{"compound": "TiGeO₄", "space_group": "#109", "method": "HSE", "computed band gap [eV]": 3.20}
{"compound": "As₂TeSe₂", "space_group": "#12", "method": "HSE", "computed band gap [eV]": 1.01, "measured": "As2TeSe2 (amorphous): optical gap = 1.01 eV (optical absorption edge)"}
{"compound": "K₃AsS₃ (potassium thioarsenite)", "space_group": "#198", "method": "HSE", "computed band gap [eV]": 3.58}
{"compound": "Sc3BO6", "space_group": "Cmc21", "method": "DD-RSH-CAM", "computed band gap [eV]": 7.11}
{"compound": "KTbO2", "space_group": "R-3m", "method": "r2SCANh", "remark": "4f levels left out", "computed band gap [eV]": 5.26}
{"compound": "Cu₂CdSnTe₂Se₂", "space_group": "#42", "method": "HSE", "computed band gap [eV]": 0.49}
{"compound": "NiAuGa₄", "space_group": "#123", "method": "r²SCAN", "computed band gap [eV]": 0.00}
{"compound": "Y₂Te₃ (yttrium(III) telluride)", "space_group": "#70", "method": "HSE", "computed band gap [eV]": 1.27}
{"compound": "Ba₂VCl₆", "space_group": "#14", "method": "HSE", "computed band gap [eV]": 4.38}
{"compound": "GdRhTe", "space_group": "#62", "method": "r²SCAN", "computed band gap [eV]": 0.00}
{"compound": "orthorhombic lithium superoxide", "method": "HSE", "computed band gap [eV]": 2.25}
{"compound": "LuGaO₃", "space_group": "#185", "method": "r²SCAN", "computed band gap [eV]": 3.35}